optB88-vdW//rev-vdW-DF2 run on the reaction MoO(PhEt)* → Mo(PhEt)* + O* on Mo(321) precovered with 13.2 O per nm², 1.67 nm² cell, PhEt: ethylbenzene (remark: the same calculation in rev-vdW-DF2 missed its lab check on clean surfaces' barriers; the layer has a lower arrangement that the search missed; the barrier may be too high, as the path starts above the reactants' lowest state; the clean surface was searched harder than the layer; it binds differently on the clean surface) finished: ΔΔE_TS (covered − clean, each vs. gas phase) = 1.74 eV
rev-vdW-DF2 run on reaction Ir(cod)(Cp)* → Ir(cod)* + (Cp)* on Ir(111) precovered with 5.6 NH per nm², 1.61 nm² cell, cod: 1,5-cyclooctadiene (remark: this method missed its lab check on clean surfaces' barriers; the layer has a lower arrangement that the search missed; the search may have missed a lower arrangement of the layer; the saddle is mainly another motion than the bond's breaking; it binds differently on the clean surface; the clean surface's value is doubtful) finished: ΔΔE_TS (covered − clean, each vs. gas phase) = 0.85 eV
RPBE//rev-vdW-DF2 run on *CH3CH(CH3)OH → *CH3CH(CH3)O + *H on CH2CHCH2*-precovered Rh(111), 3.0 CH2CHCH2* nm⁻², slab cell with a surface area of 1.01 nm² (remark: it binds differently on the clean surface) finished: ΔΔE_TS (covered − clean, each vs. gas phase) = 0.55 eV
optB88-vdW//rev-vdW-DF2 run on reaction Ru(C2H5)Cp(CO)2* → RuCp(CO)2* + C2H5* on Ru(10-15) precovered with 8.9 NH per nm², slab cell with a surface area of 1.69 nm² (remark: the same calculation in rev-vdW-DF2 missed its lab check on clean surfaces' barriers; it binds differently on the clean surface) finished: ΔΔE_TS (covered − clean, each vs. gas phase) = 2.42 eV